compound; system; method; remark; result
otherwise H-terminated Si(001)-(2×1) with nonrebonded SB steps; "reaction Si2H5* + H* → SiH2* + SiH4(g) (elimination from an adsorbed fragment; the group's SiH3 leaves with the other site's H) at two neighbouring atoms of a step's edge (Si-Si2H5 and Si-H), 4.73 nm² supercell"; rev-vdW-DF2//r2SCAN+rVV10; not checked against measurements; "activation energy barrier (Ea) 2.52 eV; reverse barrier from the adsorbed products 0.27 eV"
otherwise H-passivated 4H-SiC(000-1) surface with bilayer-high steps; reaction SiCl3CH3(g) → SiCl2CH3* + Cl* (dissociative adsorption) at two neighbouring atoms of a step's edge (bare Si and bare Si), 2.62 nm² supercell; r2SCAN+rVV10; "this method missed its lab check on barriers; a barrierless path may exist; a higher saddle may lie on the way; a spin crossing wasn't calculated; a structure isn't fully relaxed"; "ΔE‡ (from the adsorbed state) 0.48 eV; overall energy barrier (largest rise from any state to a later one) 0.48 eV"
amorphous SiO2 surface with an OH density of 4.1 nm⁻²; reaction O-H* + Si2H6 → O-SiH3* + SiH4 (first ligand exchange), 1.45 nm² supercell; ωB97M-V//r2SCAN+rVV10; "r2SCAN+rVV10 missed its lab check on barriers; one patch of a glass that a learned potential made"; "ΔE‡ (from the adsorbed state) 1.98 eV; transition-state energy relative to the separated reactants 1.41 eV; reverse barrier from the adsorbed products 2.94 eV; energetic span δE, max(Ej − Ei) with state j after state i, desorption included 1.98 eV"
native oxide of molybdenum, modeled as amorphous MoO3 with 4.1 OH per nm²; reaction O-H* + HfCp2Me2 → O-Hf(C5H5)2Me* + CH4 (HfCp2Me2 = bis(cyclopentadienyl)dimethylhafnium), surface cell area 1.46 nm²; r2SCAN+rVV10; "this method missed its lab check on barriers; from a constrained structure, not a true saddle; one patch of a glass that a learned potential made"; "barrier height measured from the adsorbed state 0.58 eV; transition-state energy relative to the separated reactants -0.33 eV"
bare Mo(110); "reaction CHO2* → H* + CO2 at a full inhibitor layer of HCOOH (bound by HCOOH → CHO2* + ½ H2; 7.2 per nm²), 1.54 nm² cell"; r2SCAN+rVV10; "this method missed its lab check on layers' densities and losses; a higher saddle may lie on the way"; kinetic barrier 1.57 eV
amorphous Si3N4 with 4.3 NH2 and 4.3 NH per nm²; reaction W(CO)6 → WC6O6* (in which the surface's Si-N bond parts), 1.16 nm² cell; optB88-vdW//r2SCAN+rVV10; "r2SCAN+rVV10 missed its lab check on barriers; its edge-sharing tetrahedra may be unusually reactive; one patch of a glass that a learned potential made; the slab has a lower form"; "barrier height measured from the adsorbed state 1.17 eV; transition-state energy relative to the separated reactants 0.49 eV"
amorphous Al2O3 with 7.2 F/nm²; ligand transfer F* + AlH(CH3)2 → H* + AlF(CH3)2, which hands H to a top Al atom (originally bonded to 2 O and 2 F), 1.11 nm² supercell; rev-vdW-DF2//r2SCAN+rVV10; "r2SCAN+rVV10 missed its lab check on barriers; no saddle was found; one patch of a glass that a learned potential made; the barrier may be largely the molecule's release from another site; the surface is metastable, as it has a lower form"; barrier height measured from the adsorbed state 1.34 eV
clean ZnO(10-10) surface (wurtzite, B4); reaction Hf(NMe2)4 → Hf(NMe2)3* + NMe2* (dissociative adsorption), 1.34 nm² supercell; HSE06-D3(BJ)//r2SCAN+rVV10; "r2SCAN+rVV10 missed its lab check on barriers; a higher saddle may lie on the way; crowded by its periodic images; the saddle covers only a later part of the step"; "ΔE‡ (from the adsorbed state) 0.15 eV; transition-state energy relative to the separated reactants -3.71 eV; energy barrier of the reverse step 0.11 eV"
bare (111) face of copper; "reaction C2H3O2* → CH3* + CO2 at a full inhibitor layer of acetic acid (bound by AcOH → C2H3O2* + ½ H2; 6.7 per nm²), surface cell area 1.48 nm²"; r2SCAN+rVV10; "this method missed its lab check on layers' densities and losses; a surface atom is also pulled from its site"; kinetic barrier 2.70 eV
bare (110) face of tungsten; reaction Ru(EtCp)(dmpd) → Ru(dmpd)* + EtCp* (Ru(EtCp)(dmpd) = (2,4-dimethylpentadienyl)(ethylcyclopentadienyl)ruthenium), surface cell area 1.13 nm²; optB88-vdW//r2SCAN+rVV10; "r2SCAN+rVV10 missed its lab check on barriers; a higher saddle may lie on the way; crowded by its periodic images; the adsorbed molecule has a nearly broken bond; the saddle may be that of another motion"; barrier height measured from the adsorbed state 0.91 eV
hydroxylated m-HfO2(001), OH_br density = 7.6 nm⁻² (br = bridging); reaction O-H* + AlMe2Cl → O-AlMeCl* + CH4 (first ligand exchange), 1.06 nm² supercell; ωB97M-V//r2SCAN+rVV10; r2SCAN+rVV10 missed its lab check on barriers; "ΔE‡ (from the adsorbed state) 0.55 eV; transition-state energy relative to the separated reactants -1.78 eV; reverse barrier from the adsorbed products 2.45 eV"
H/Si0.5Ge0.5(100)-(2×1) (two H per dimer, one on each atom); reaction Si-H* + aniline → Si-NHPh* + H2, surface cell area 1.22 nm²; ωB97M-V//r2SCAN+rVV10; "r2SCAN+rVV10 missed its lab check on barriers; one random arrangement of the alloy"; "barrier height measured from the adsorbed state 1.82 eV; transition-state energy relative to the separated reactants 1.33 eV"